| Formula | Symmetry | System | Functional | Remark | Result |
|---|---|---|---|---|---|
| ordered Hf0.75Zr0.25O2 | I-42m | bismuth substituting for zirconium, 1 in 5 | vdW-DF-cx | - | calculated widest gap near the Fermi level 3.077 eV; calculated gap between filled and empty levels 0.095 eV |
| CrRh3 | Pm-3m | (111) surface, 4.3 Å film | DFT-LDA | doubtful | density of states within about 0.2 eV of the Fermi level 1.675 states/eV per atom |
| Ti4TaN4 | I4/m | - | DFT-LDA | - | density of states within about 0.4 eV of the Fermi level 0.434 states/eV per atom |
| Sc2S3 | R-3 | neutral scandium monovacancy (site 1 of 3), 30-atom cell, S-rich | HSE06 hybrid DFT | doubtful: it includes the strain energy of another functional's geometry | formation energy 4.89 eV |
| ordered Hg0.5Zn0.5S0.5Se0.5 | P2221 | - | HSE06 hybrid DFT | - | lattice constant a 5.776 Å; lattice constant b 5.854 Å; lattice constant c 5.776 Å |
| La2Au4GaSi3 | P-4m2 | neutral gold monovacancy (site 3 of 3), 30-atom cell | r2SCAN meta-GGA | - | density of states within about 0.4 eV of the Fermi level 0.378 states/eV per atom |
| HfSn2Se6 | - | tantalum substituting for hafnium in a sheet, 1 in 4 | r2SCAN meta-GGA | doubtful | work function 5.67 eV |
| Pd2Ge | P31m | Sn substituting for Pd (11-fold site), 1 in 18 | DFT (PBEsol) | - | density of states within about 0.4 eV of the Fermi level 0.243 states/eV per atom |